DFT (PBEsol) gives BaAg₂TiSe₄(001) surface (space group No. 23) (4.2 Å film) a CBM depth below vacuum of 4.05 eV.
DFT-LDA gives the (010) surface of MgLa2TiO6 (space group P21/c) (11.3 Å film) a CBM depth below vacuum of 3.14 eV.
In experiments on SiO2 (amorphous), the electron affinity is 0.9 eV (300 K, approximate). HSE06@PBE gives the (001) surface of α-cristobalite SiO2 (space group P43212) (8.6 Å film) a CBM depth below vacuum of 3.61 eV.
DFT (PBEsol) gives Nb₂Se₃(010) surface (space group No. 11) (5.2 Å film) a CBM depth below vacuum of 4.48 eV.